Relaxed structures from a DFT study of Te on Sb's site at the Ga core of the 30° Shockley partial in GaSb (F-43m)

They can include metastable forms and reference structures, such as a clean host or a free molecule. Learned potentials proposed many of the starting structures, and made any amorphous part.

The defect in the dipole's cell (Ga288Sb287Te, charge +1), relaxed in r2SCAN:
576
Lattice="23.1983 -21.2788 1.0439 21.9976 21.2788 -0.9209 0 0 17.3492" pbc="T T T"
Sb 13.517 10.178 -0.388
Ga 31.07 11.07 -0.31
Sb 18.605 6.637 -0.198
Sb 26.124 6.624 -0.164
Ga 21.114 7.512 -0.163
Ga 28.615 7.51 -0.218
Sb 21.085 10.167 -0.176
Sb 28.588 10.159 -0.225
Ga 23.59 11.047 -0.17
Ga 16.042 11.052 -0.249
Sb 16.07 13.717 -0.22
Ga 26.091 14.588 -0.163
Sb 23.707 3.083 -0.079
Ga 18.673 3.984 -0.126
Ga 26.197 3.973 -0.106
Sb 23.592 13.703 -0.132
Ga 18.593 14.593 -0.144
Sb 26.119 17.243 -0.083
Sb 18.658 17.252 -0.055
Ga 21.18 18.152 -0.026
Sb 14.02 -0.482 0.149
Ga 16.463 0.45 0.058
Ga 23.828 0.431 0.051
Ga 14.038 -3.144 0.304
Ga 29.066 -3.101 0.266
Sb 31.693 -7.505 0.434
Sb 34.229 -3.881 0.437
Ga 11.61 -6.825 0.502
Ga 34.21 -6.57 0.535
Sb 11.629 -4.213 0.509
Sb 9.078 -7.579 0.642
Ga 6.607 -3.132 0.774
Ga 36.775 -3.047 0.932
Sb 6.649 -0.454 0.935
Ga 4.213 0.479 1.047
Sb 44.595 -0.459 1.181
Ga 42.12 0.445 1.248
Sb 4.566 3.12 1.305
Sb 36.937 -0.401 1.416
Ga 7.122 3.987 1.375
Sb 7.18 6.648 1.478
Ga 37.325 4.072 1.631
Sb 37.361 6.705 1.665
Ga 9.717 7.497 1.692
Sb 12.361 3.044 1.831
Sb 34.851 3.208 1.839
Ga 32.349 7.575 1.816
Sb 32.341 10.211 1.829
Ga 12.256 11.093 1.753
Ga 14.867 3.975 1.949
Sb 14.812 6.634 1.862
Sb 29.88 6.639 1.938
Sb 17.311 10.175 1.934
Sb 10.367 -0.675 2.004
Ga 29.937 3.986 2.016
Sb 22.372 6.625 2.015
Ga 17.329 7.516 1.956
Ga 24.871 7.506 2.007
Sb 24.84 10.159 1.995
Ga 27.337 11.039 1.953
Ga 19.826 11.052 1.99
Sb 19.84 13.71 2.029
Sb 27.33 13.689 1.986
Ga 22.35 14.595 2.048
Sb 32.518 -0.443 2.137
Sb 19.942 3.091 2.066
Sb 27.458 3.086 2.064
Ga 22.443 3.972 2.077
Sb 22.4 17.252 2.136
Ga 24.907 18.151 2.114
Sb 25.131 -0.456 2.21
Ga 20.098 0.443 2.242
Ga 27.621 0.433 2.168
Ga 22.763 -17.265 2.345
Sb 17.611 -0.449 2.288
Ga 12.736 0.437 2.262
Sb 20.257 -18.167 2.379
Sb 22.834 -14.61 2.429
Ga 25.346 -13.725 2.44
Ga 22.834 -6.64 2.44
Sb 22.771 -3.987 2.37
Ga 17.756 -3.102 2.395
Ga 25.274 -3.108 2.374
Ga 17.858 -13.7 2.497
Sb 17.857 -11.053 2.521
Sb 25.37 -11.068 2.472
Ga 20.357 -10.173 2.473
Ga 27.886 -10.19 2.519
Sb 20.332 -7.521 2.456
Sb 27.877 -7.53 2.493
Ga 15.316 -6.659 2.536
Sb 15.275 -4.006 2.482
Sb 30.351 -3.984 2.478
Ga 32.86 -3.064 2.532
Ga 30.393 -6.645 2.575
Ga 10.337 -3.263 2.616
Sb 32.942 -11.101 2.685
Ga 12.85 -10.215 2.664
Sb 12.836 -7.575 2.694
Sb 35.477 -7.505 2.739
Ga 34.81 0.689 2.667
Ga 7.824 -6.713 2.829
Sb 7.841 -4.071 2.888
Ga 38.01 -6.66 2.983
Ga 8.11 0.451 2.994
Sb 38.067 -3.997 3.073
Ga 40.615 -3.13 3.168
Sb 3.048 -0.46 3.22
Ga 0.575 0.455 3.286
Sb 40.892 -0.475 3.402
Ga 38.428 0.391 3.508
Sb 8.431 3.066 3.53
Sb 38.543 3.084 3.735
Ga 10.999 3.882 3.923
Sb 10.995 6.572 3.893
Ga 36.111 7.569 3.851
Ga 33.616 4.174 3.99
Sb 33.592 6.78 3.983
Ga 13.515 7.498 4.004
Sb 13.517 10.177 3.95
Ga 31.09 11.058 4.025
Sb 18.598 6.63 4.142
Ga 28.628 7.521 4.115
Sb 28.596 10.17 4.11
Ga 16.039 11.058 4.09
Sb 16.06 13.725 4.123
Sb 16.152 3.09 4.161
Sb 31.205 3.088 4.158
Ga 18.667 3.974 4.215
Ga 26.201 3.972 4.23
Sb 26.138 6.625 4.171
Ga 21.109 7.509 4.176
Sb 21.086 10.165 4.16
Ga 23.592 11.049 4.168
Sb 23.602 13.707 4.203
Ga 18.583 14.594 4.201
Ga 26.106 14.594 4.173
Sb 26.156 17.253 4.25
Ga 31.27 0.406 4.311
Sb 23.713 3.086 4.256
Sb 18.639 17.252 4.297
Ga 21.158 18.15 4.319
Sb 21.395 -0.45 4.396
Sb 28.803 -0.46 4.391
Ga 16.295 0.445 4.427
Ga 23.88 0.436 4.372
Sb 23.995 -18.161 4.508
Ga 26.518 -17.262 4.525
Ga 21.512 -3.102 4.529
Sb 13.793 -0.477 4.544
Ga 19.025 -17.268 4.57
Sb 19.088 -14.612 4.645
Sb 26.595 -14.606 4.613
Ga 21.588 -13.721 4.607
Sb 21.602 -11.065 4.639
Ga 24.109 -10.183 4.637
Sb 24.09 -7.528 4.618
Ga 26.6 -6.653 4.646
Ga 19.08 -6.642 4.626
Sb 19.021 -3.99 4.561
Sb 26.542 -3.998 4.567
Ga 14.011 -3.125 4.645
Ga 29.048 -3.105 4.609
Ga 29.12 -13.727 4.68
Sb 29.157 -11.063 4.702
Ga 16.609 -10.176 4.701
Sb 16.586 -7.529 4.69
Sb 14.122 -11.079 4.797
Ga 31.683 -10.183 4.826
Sb 31.698 -7.506 4.769
Ga 11.547 -6.649 4.849
Sb 34.246 -3.885 4.768
Ga 34.218 -6.572 4.869
Sb 11.524 -3.98 4.862
Sb 9.073 -7.574 4.979
Ga 6.668 -3.145 5.105
Ga 36.815 -3.086 5.245
Sb 6.915 -0.479 5.211
Ga 34.899 0.696 5.18
Ga 4.415 0.451 5.337
Sb 44.51 -0.46 5.555
Ga 42.035 0.448 5.635
Sb 4.592 3.109 5.631
Sb 37.182 -0.466 5.69
Ga 7.135 3.978 5.693
Sb 7.191 6.643 5.803
Ga 37.345 4.067 5.914
Sb 37.368 6.702 5.99
Ga 9.723 7.496 6.022
Sb 34.877 3.198 6.071
Ga 12.255 11.095 6.09
Sb 12.321 3.024 6.188
Sb 14.799 6.618 6.205
Ga 32.348 7.58 6.183
Sb 32.34 10.214 6.187
Ga 14.847 3.951 6.294
Ga 29.931 3.988 6.302
Sb 29.878 6.641 6.276
Ga 17.32 7.506 6.294
Ga 24.876 7.504 6.339
Sb 17.307 10.167 6.268
Sb 24.84 10.156 6.331
Ga 19.825 11.045 6.326
Ga 27.337 11.033 6.292
Sb 27.325 13.682 6.331
Sb 32.745 -0.384 6.408
Sb 19.95 3.092 6.402
Sb 27.454 3.086 6.405
Ga 22.45 3.972 6.415
Sb 22.376 6.625 6.35
Sb 19.844 13.703 6.361
Ga 22.354 14.593 6.38
Ga 24.917 18.156 6.437
Ga 20.125 0.443 6.538
Ga 27.571 0.433 6.549
Sb 22.411 17.251 6.462
Sb 17.646 -0.454 6.559
Sb 25.095 -0.46 6.577
Sb 20.249 -18.165 6.724
Ga 22.758 -17.263 6.691
Sb 22.767 -3.989 6.713
Ga 17.759 -3.106 6.719
Ga 25.268 -3.11 6.715
Sb 22.83 -14.608 6.769
Ga 17.86 -13.698 6.826
Ga 25.341 -13.717 6.781
Sb 25.371 -11.06 6.81
Ga 20.357 -10.172 6.813
Sb 20.329 -7.521 6.8
Sb 27.887 -7.52 6.829
Ga 22.83 -6.642 6.781
Sb 15.278 -4.01 6.801
Sb 30.375 -3.962 6.807
Ga 32.888 -3.022 6.849
Ga 12.569 0.42 6.763
Sb 17.858 -11.051 6.86
Ga 27.889 -10.181 6.859
Ga 15.323 -6.662 6.861
Ga 30.406 -6.628 6.908
Sb 32.943 -11.102 7.021
Ga 12.849 -10.218 6.963
Sb 12.84 -7.58 6.959
Sb 35.472 -7.504 7.081
Ga 10.307 -3.26 7.141
Ga 7.819 -6.727 7.174
Ga 38.001 -6.655 7.333
Sb 7.818 -4.088 7.262
Sb 38.045 -3.99 7.437
Ga 40.589 -3.119 7.519
Sb 3.106 -0.453 7.481
Ga 7.937 0.477 7.5
Ga 0.631 0.456 7.564
Sb 10.29 -0.668 7.752
Sb 40.768 -0.454 7.797
Ga 38.285 0.484 7.937
Sb 8.392 3.089 7.886
Sb 38.516 3.143 8.075
Sb 10.984 6.58 8.235
Ga 36.11 7.574 8.174
Ga 10.976 3.894 8.272
Ga 33.628 4.02 8.28
Sb 33.627 6.673 8.303
Ga 13.509 7.5 8.343
Sb 13.516 10.178 8.286
Ga 16.042 11.052 8.426
Ga 31.074 11.063 8.365
Ga 31.398 0.475 8.545
Sb 16.171 3.087 8.496
Sb 31.171 3.118 8.479
Ga 18.673 3.984 8.548
Sb 18.605 6.637 8.477
Sb 26.128 6.623 8.512
Ga 21.115 7.512 8.512
Ga 28.621 7.506 8.452
Sb 21.085 10.166 8.498
Sb 28.591 10.156 8.45
Ga 23.591 11.047 8.504
Sb 16.069 13.717 8.456
Sb 23.592 13.703 8.543
Ga 18.593 14.593 8.531
Ga 26.091 14.588 8.512
Sb 23.712 3.083 8.598
Ga 26.204 3.972 8.57
Sb 26.119 17.243 8.591
Sb 18.659 17.251 8.619
Ga 21.18 18.152 8.649
Sb 21.34 -0.451 8.747
Sb 28.91 -0.451 8.687
Ga 16.463 0.449 8.733
Ga 23.829 0.431 8.726
Sb 24.009 -18.161 8.839
Sb 14.02 -0.482 8.824
Ga 19.024 -17.263 8.913
Ga 26.531 -17.264 8.852
Sb 26.601 -14.608 8.941
Ga 21.586 -13.719 8.946
Sb 19.005 -3.987 8.901
Sb 26.554 -3.988 8.902
Ga 21.499 -3.102 8.868
Ga 29.064 -3.101 8.937
Sb 19.084 -14.607 8.982
Ga 29.128 -13.738 9.01
Sb 21.606 -11.063 8.976
Sb 29.158 -11.07 9.037
Ga 16.597 -10.18 9.037
Ga 24.113 -10.18 8.976
Sb 16.569 -7.53 9.03
Sb 24.098 -7.524 8.955
Ga 19.065 -6.64 8.966
Ga 26.609 -6.645 8.981
Ga 14.038 -3.144 8.979
Sb 14.098 -11.058 9.131
Sb 31.692 -7.507 9.107
Sb 34.225 -3.884 9.105
Ga 31.682 -10.186 9.161
Ga 11.61 -6.826 9.176
Ga 34.21 -6.571 9.209
Sb 11.629 -4.214 9.184
Sb 9.08 -7.585 9.318
Ga 6.607 -3.132 9.448
Ga 36.769 -3.05 9.602
Sb 6.649 -0.455 9.61
Ga 4.213 0.479 9.722
Sb 44.597 -0.459 9.857
Ga 42.123 0.446 9.919
Sb 4.566 3.12 9.98
Ga 7.122 3.987 10.05
Sb 36.945 -0.4 10.08
Sb 7.18 6.649 10.153
Ga 37.333 4.072 10.28
Sb 37.362 6.705 10.323
Ga 9.717 7.497 10.366
Ga 12.256 11.093 10.428
Sb 12.361 3.043 10.505
Sb 34.848 3.223 10.477
Sb 14.812 6.634 10.537
Ga 32.359 7.561 10.474
Sb 32.344 10.2 10.506
Ga 14.867 3.975 10.623
Sb 29.885 6.637 10.614
Ga 17.329 7.516 10.63
Sb 17.311 10.175 10.608
Ga 27.337 11.039 10.625
Sb 10.368 -0.675 10.679
Sb 19.943 3.091 10.741
Sb 27.467 3.086 10.743
Ga 29.949 3.984 10.674
Sb 22.372 6.625 10.69
Ga 24.872 7.506 10.679
Sb 24.84 10.158 10.669
Ga 19.826 11.052 10.664
Sb 19.84 13.71 10.703
Sb 27.33 13.689 10.66
Ga 22.35 14.595 10.722
Sb 32.512 -0.446 10.797
Ga 27.622 0.433 10.839
Ga 22.443 3.972 10.751
Sb 22.401 17.252 10.811
Ga 24.908 18.151 10.788
Sb 25.131 -0.456 10.885
Ga 12.736 0.437 10.937
Ga 20.098 0.443 10.916
Ga 22.767 -17.264 11.025
Sb 22.772 -3.987 11.045
Ga 25.274 -3.107 11.049
Sb 17.611 -0.45 10.963
Sb 20.261 -18.167 11.056
Sb 22.835 -14.61 11.103
Ga 25.347 -13.725 11.115
Sb 25.37 -11.067 11.147
Ga 20.357 -10.172 11.146
Sb 20.332 -7.521 11.13
Ga 22.834 -6.64 11.114
Ga 17.756 -3.102 11.07
Ga 17.859 -13.699 11.165
Sb 17.857 -11.053 11.193
Ga 27.886 -10.189 11.194
Sb 27.878 -7.529 11.167
Ga 15.316 -6.66 11.21
Ga 30.394 -6.644 11.249
Sb 15.274 -4.007 11.157
Sb 30.351 -3.983 11.151
Ga 32.862 -3.066 11.202
Ga 12.85 -10.216 11.333
Ga 10.337 -3.264 11.29
Ga 34.803 0.71 11.27
Sb 32.942 -11.1 11.36
Sb 12.836 -7.576 11.369
Sb 35.478 -7.504 11.413
Ga 7.824 -6.713 11.502
Sb 7.841 -4.072 11.562
Ga 38.01 -6.657 11.658
Sb 38.065 -3.993 11.745
Ga 8.111 0.451 11.668
Ga 40.616 -3.133 11.842
Sb 3.049 -0.46 11.895
Ga 0.576 0.455 11.961
Sb 40.896 -0.476 12.075
Ga 38.43 0.378 12.178
Sb 8.432 3.066 12.204
Sb 38.542 3.073 12.385
Ga 36.121 7.572 12.507
Ga 10.999 3.882 12.598
Ga 33.579 4.186 12.585
Sb 10.995 6.572 12.568
Sb 13.517 10.178 12.625
Sb 33.599 6.79 12.667
Ga 13.515 7.498 12.679
Ga 31.089 11.059 12.694
Sb 16.152 3.089 12.835
Sb 31.196 3.075 12.841
Sb 18.598 6.63 12.816
Sb 26.136 6.626 12.845
Ga 28.626 7.523 12.783
Sb 21.085 10.165 12.835
Sb 28.595 10.172 12.784
Ga 23.591 11.05 12.841
Ga 16.039 11.058 12.765
Sb 16.06 13.726 12.798
Ga 26.106 14.594 12.847
Sb 23.712 3.086 12.93
Ga 18.666 3.974 12.889
Ga 26.201 3.972 12.901
Ga 21.108 7.509 12.85
Sb 23.602 13.707 12.878
Ga 18.584 14.594 12.876
Sb 26.156 17.253 12.924
Ga 23.879 0.436 13.046
Ga 31.273 0.39 12.981
Sb 18.639 17.252 12.972
Ga 21.159 18.15 12.994
Sb 21.394 -0.451 13.07
Sb 28.801 -0.46 13.065
Ga 16.294 0.445 13.102
Sb 23.999 -18.161 13.185
Ga 19.03 -17.266 13.247
Ga 26.522 -17.261 13.201
Sb 19.02 -3.991 13.236
Sb 26.544 -3.998 13.242
Ga 21.511 -3.103 13.203
Sb 13.793 -0.477 13.219
Sb 19.087 -14.61 13.315
Sb 26.597 -14.605 13.288
Ga 21.59 -13.721 13.281
Sb 21.602 -11.065 13.313
Ga 24.109 -10.183 13.312
Sb 24.09 -7.527 13.293
Ga 26.601 -6.653 13.321
Ga 19.079 -6.643 13.3
Ga 14.011 -3.125 13.32
Ga 29.05 -3.106 13.283
Ga 29.121 -13.726 13.355
Sb 29.158 -11.062 13.377
Ga 16.61 -10.177 13.373
Sb 16.585 -7.53 13.364
Sb 31.699 -7.504 13.444
Sb 34.246 -3.885 13.441
Sb 14.121 -11.077 13.469
Ga 31.684 -10.182 13.5
Ga 11.547 -6.65 13.522
Ga 34.22 -6.574 13.544
Sb 11.524 -3.981 13.537
Sb 9.072 -7.573 13.653
Ga 6.668 -3.144 13.779
Ga 34.89 0.635 13.783
Ga 36.812 -3.086 13.919
Sb 6.915 -0.478 13.886
Ga 4.416 0.452 14.012
Sb 44.51 -0.46 14.23
Ga 42.034 0.447 14.31
Sb 4.595 3.109 14.307
Sb 37.192 -0.458 14.371
Ga 7.138 3.979 14.368
Sb 7.192 6.643 14.478
Ga 37.428 4.087 14.582
Sb 37.357 6.717 14.664
Ga 9.724 7.497 14.697
Te 34.872 3.22 14.753
Ga 12.256 11.095 14.765
Sb 12.321 3.024 14.863
Sb 14.799 6.618 14.88
Ga 32.335 7.589 14.856
Sb 17.308 10.167 14.942
Sb 32.338 10.221 14.86
Ga 14.847 3.951 14.968
Ga 29.923 3.997 14.977
Sb 22.375 6.625 15.024
Sb 29.869 6.647 14.951
Ga 17.32 7.506 14.968
Ga 24.874 7.505 15.012
Sb 24.839 10.157 15.005
Ga 19.825 11.045 15
Ga 27.335 11.035 14.966
Sb 19.844 13.703 15.036
Sb 27.324 13.684 15.005
Sb 32.742 -0.372 15.089
Sb 19.948 3.091 15.076
Sb 27.449 3.086 15.079
Ga 22.447 3.972 15.088
Ga 22.354 14.594 15.054
Sb 22.411 17.251 15.137
Ga 24.918 18.156 15.111
Sb 17.645 -0.455 15.233
Ga 20.124 0.443 15.212
Ga 27.571 0.432 15.224
Sb 25.095 -0.46 15.251
Sb 20.25 -18.166 15.399
Ga 22.76 -17.262 15.366
Sb 22.831 -14.607 15.444
Sb 22.767 -3.99 15.388
Ga 17.758 -3.106 15.393
Ga 25.268 -3.111 15.39
Ga 12.569 0.42 15.438
Ga 17.866 -13.704 15.501
Ga 25.343 -13.715 15.455
Sb 17.855 -11.055 15.535
Sb 25.373 -11.058 15.484
Ga 20.356 -10.176 15.488
Ga 27.891 -10.178 15.534
Sb 20.327 -7.524 15.474
Sb 27.891 -7.515 15.504
Ga 15.323 -6.662 15.535
Ga 22.829 -6.644 15.456
Sb 15.277 -4.01 15.476
Sb 30.381 -3.953 15.483
Ga 32.9 -3.019 15.528
Ga 12.85 -10.218 15.637
Sb 12.84 -7.58 15.633
Ga 30.411 -6.623 15.583
Sb 32.944 -11.101 15.695
Sb 35.472 -7.503 15.756
Ga 7.818 -6.724 15.847
Ga 10.306 -3.259 15.815
Sb 7.817 -4.086 15.936
Ga 38.002 -6.653 16.007
Sb 38.044 -3.987 16.113
Ga 40.588 -3.12 16.193
Sb 3.106 -0.453 16.155
Ga 0.63 0.456 16.239
Ga 7.937 0.477 16.174
Sb 10.29 -0.668 16.427
Sb 40.767 -0.454 16.472
Ga 38.282 0.474 16.633
Sb 8.393 3.089 16.561
Sb 38.506 3.134 16.772
Ga 10.977 3.894 16.947
Sb 10.985 6.58 16.91
Ga 36.122 7.581 16.868
Sb 33.626 6.711 16.979
Ga 13.509 7.5 17.017
Ga 33.577 4.076 17.081
Ga 31.4 0.468 17.243
Sb 16.171 3.087 17.171
Sb 31.148 3.111 17.154
Sb 21.34 -0.451 17.421
Sb 28.908 -0.451 17.362
Sb 24.01 -18.161 17.513
Ga 26.532 -17.264 17.525
Ga 21.498 -3.103 17.542
Ga 19.02 -17.261 17.584
Sb 26.602 -14.607 17.616
Ga 21.587 -13.72 17.621
Sb 24.099 -7.524 17.629
Ga 19.065 -6.641 17.64
Sb 19.005 -3.987 17.575
Sb 26.555 -3.988 17.576
Sb 19.082 -14.606 17.661
Ga 29.129 -13.737 17.685
Sb 21.605 -11.064 17.651
Sb 29.159 -11.07 17.712
Ga 16.599 -10.179 17.714
Ga 24.113 -10.18 17.65
Sb 16.569 -7.529 17.705
Ga 26.61 -6.645 17.656
Sb 14.099 -11.053 17.808
Ga 31.682 -10.184 17.836
